Calculated properties

At the PBEsol level, a $\mathrm{v_{Nb}}^{×}$ center (site 2 of 2) in Nb$_2$YLaO$_8$ [#5] (cell size N$_{atoms}$ = 24) shows an avg. 1NN radial relaxation around the defect (+ outward, − inward) of 0.321 Å and a largest displacement magnitude among host-lattice atoms of 0.453 Å. According to PBE+D3(BJ), a $\mathrm{v_{Ga}}^{×}$ center in ordered In$_{0.75}$Ga$_{0.25}$Se [#156] (cell size N$_{atoms}$ = 32) has an avg. 1NN radial relaxation around the defect (+ outward, − inward) of -0.526 Å and a largest displacement magnitude among host-lattice atoms of 1.170 Å.